{"formula": "POF3 adsorbed on Ir(111) precovered with 2.9 PF3 per nm²", "case": "1.03 nm² cell", "xc": "r²SCAN+rVV10//rev-vdW-DF2", "remark": "the same calculation in rev-vdW-DF2 missed its lab check on clean surfaces", "adsorption energy (negative if bound) [eV]": -0.75, "change in adsorption energy from the clean surface (positive if weaker) [eV]": -0.11}
{"formula": "SiH3(NEt2) adsorbed on fluorinated α-Al2O3(0001), with 15.3 bridging F per nm²", "case": "0.73 intact molecules per nm²", "xc": "r²SCAN+rVV10", "remark": "not checked against measurements", "adsorption energy (negative if bound) [eV]": -0.44}
{"formula": "α-cristobalite SiO2(101) (4.9 single silanols per nm²) with adsorbed XeF2", "case": "0.61 intact molecules per nm²", "xc": "rev-vdW-DF2//r²SCAN+rVV10", "remark": "the same calculation in r2SCAN+rVV10 missed its lab check; at best metastable, as a reacted form is lower in r2SCAN+rVV10", "adsorption energy (negative if bound) [eV]": -0.52}
{"formula": "TiCl4 adsorbed on Ge(111), with one Cl on each top Ge atom", "case": "coverage 0.80 per nm², intact", "xc": "ωB97M-V//r²SCAN+rVV10", "remark": "not checked against measurements", "adsorption energy (negative if bound) [eV]": -0.35}
{"formula": "Mo((CH3)3CN)2(N(CH3)2)2 adsorbed on Mo(110) precovered with 4.6 NH per nm²", "case": "1.75 nm² of surface per periodic cell", "xc": "optB88-vdW//rev-vdW-DF2", "remark": "the same calculation in rev-vdW-DF2 missed its lab check on clean surfaces", "adsorption energy (negative if bound) [eV]": -3.57, "change in adsorption energy from the clean surface (positive if weaker) [eV]": 1.11}
{"formula": "CF2 adsorbed on a free monolayer of MoS2", "case": "coverage 0.72 per nm², intact", "xc": "rev-vdW-DF2//r²SCAN+rVV10", "remark": "not checked against measurements", "adsorption energy (negative if bound) [eV]": -0.16}
{"formula": "NO/NiSi(010) adsorption system, bare substrate, Pnma axes with b < a and b < c", "case": "0.89 intact molecules per nm²", "xc": "RPBE", "remark": "not checked against measurements; the thin slab distorts; the surface is metastable, as it has a lower form; at best metastable, as a reacted form is lower in r2SCAN+rVV10", "adsorption energy (negative if bound) [eV]": -1.62}
{"formula": "CH4 adsorbate on a substrate-free WS2 monolayer", "case": "0.72 intact molecules per nm²", "xc": "ωB97M-V//r²SCAN+rVV10", "remark": "not checked against measurements", "adsorption energy (negative if bound) [eV]": -0.14}
{"formula": "N(CH3)3* on Al-terminated θ-CuAl2(001)", "xc": "r²SCAN+rVV10//rev-vdW-DF2", "remark": "the same calculation in rev-vdW-DF2 missed its lab check", "adsorption energy (negative if bound) [eV]": -1.06, "formation energy (against CH4(g), NH3(g) and H2(g)) [eV]": 1.90}
{"formula": "Mo(N(CH3)2)4 adsorbed on Si-terminated tetragonal MoSi2(112) precovered with 3.6 N(CH3)2 per nm²", "case": "1.65 nm² of surface per periodic cell", "xc": "RPBE//rev-vdW-DF2", "remark": "the same calculation in rev-vdW-DF2 missed its lab check on clean surfaces", "adsorption energy (negative if bound) [eV]": 0.31}
{"formula": "adsorption system of PCl3 on hydroxylated ZrO2(-111) (monoclinic phase), 4.5 bridging OH nm^-2", "case": "0.75 intact molecules per nm²", "xc": "HSE06-D3//r²SCAN+rVV10", "remark": "not checked against measurements; at best metastable, as a reacted form is lower in r2SCAN+rVV10", "adsorption energy (negative if bound) [eV]": -0.96}
{"formula": "HI on I/Ru(0001) at an I precoverage of 5.9 atoms/nm²", "case": "1.02 nm² of surface per periodic cell", "xc": "RPBE//rev-vdW-DF2", "remark": "the same calculation in rev-vdW-DF2 missed its lab check on clean surfaces", "adsorption energy (negative if bound) [eV]": 0.16}
{"formula": "enol-Hacac adsorbed on clean InP(110)", "case": "0.68 intact molecules per nm²", "xc": "RPBE-D3//r²SCAN+rVV10", "remark": "the same calculation in r2SCAN+rVV10 missed its lab check", "adsorption energy (negative if bound) [eV]": -0.75}
{"formula": "H adatom on clean TiN(100)", "case": "adsorbate density 0.86 nm^-2", "xc": "RPA@PBEsol//r²SCAN+rVV10", "remark": "not checked against measurements", "adsorption energy (negative if bound) [eV]": -2.05}
{"formula": "CH2CHCCH on the Al/Co-terminated (110) surface of CoAl", "xc": "r²SCAN+rVV10//rev-vdW-DF2", "remark": "the same calculation in rev-vdW-DF2 missed its lab check; the slab's lower magnetic state isn't used", "adsorption energy (negative if bound) [eV]": -3.69, "formation energy (against CH4(g) and H2(g)) [eV]": 3.94}
{"formula": "HfCp(NMe2)3 adsorbed on hydroxylated wurtzite ZnO(10-10), with 3.0 terminal OH, 3.0 bridging OH and 3.0 H2O per nm²", "case": "coverage 0.75 per nm², intact", "xc": "RPBE-D3//r²SCAN+rVV10", "remark": "not checked against measurements; at best metastable, as a reacted form is lower in r2SCAN+rVV10", "adsorption energy (negative if bound) [eV]": -0.95}
{"formula": "SiClF3 adsorbed on Si-terminated C54-TiSi2(111)", "xc": "RPBE//rev-vdW-DF2", "remark": "the same calculation in rev-vdW-DF2 missed its lab check", "adsorption energy (negative if bound) [eV]": 0.13, "formation energy (against HF(g), SiH4(g), HCl(g) and H2(g)) [eV]": -4.04}
{"formula": "SF4 on clean Co(0001)", "case": "1.19 intact molecules per nm²", "xc": "rev-vdW-DF2", "remark": "the same calculation in r2SCAN+rVV10 missed its lab check; at best metastable, as a reacted form is lower in r2SCAN+rVV10", "adsorption energy (negative if bound) [eV]": -0.90}
{"formula": "AlMe2Cl adsorbed on bare diamond(100), with symmetric dimers (2×1)", "case": "0.99 intact molecules per nm²", "xc": "rev-vdW-DF2//r²SCAN+rVV10", "remark": "the same calculation in r2SCAN+rVV10 missed its lab check; partly dissociated, with a bond stretched by over 18%; counts from the monomer, though the vapour can be largely dimers; at best metastable, as a reacted form is lower in r2SCAN+rVV10", "adsorption energy (negative if bound) [eV]": -1.11}
{"formula": "HNMe2 adsorbed on bare hexagonal La2O3(0001)", "case": "0.83 intact molecules per nm²", "xc": "HSE06-D3//r²SCAN+rVV10", "adsorption energy (negative if bound) [eV]": -0.97}
{"formula": "HF on AlN(10-10) with every surface Al bonded to one F and every surface N bonded to one H", "case": "1.08 intact molecules per nm²", "xc": "rev-vdW-DF2//r²SCAN+rVV10", "remark": "not checked against measurements", "adsorption energy (negative if bound) [eV]": -0.45}
{"formula": "PH3 on a β-Si3N4(0001) substrate with OH and NH areal densities of 6.0 and 6.0 nm⁻², respectively", "case": "0.67 intact molecules per nm²", "xc": "ωB97M-V//r²SCAN+rVV10", "remark": "not checked against measurements; the surface is metastable, as it has a lower form", "adsorption energy (negative if bound) [eV]": -0.35}
{"formula": "ZnEt2 adsorbed on 4H-SiC(0001), with one OH on each top Si atom", "case": "0.56 intact molecules per nm²", "xc": "HSE06-D3//r²SCAN+rVV10", "remark": "not checked against measurements; an idealized termination", "adsorption energy (negative if bound) [eV]": -0.51}
{"formula": "Ru(tmm)(CO)3 adsorbed on Al-terminated RuAl(100)", "case": "tmm: trimethylenemethane", "xc": "r²SCAN+rVV10//rev-vdW-DF2", "remark": "the same calculation in rev-vdW-DF2 missed its lab check", "adsorption energy (negative if bound) [eV]": -1.53, "formation energy (against Ru(s), CH4(g), H2O(g) and H2(g)) [eV]": 10.01}